Simulation summary

[r2SCAN+rVV10] C₂H₈Cl₂MnN₄O₂ [Iba2, no. 45]: VB1–VB2 splitting in the spin channel of the VBM = 0.19 eV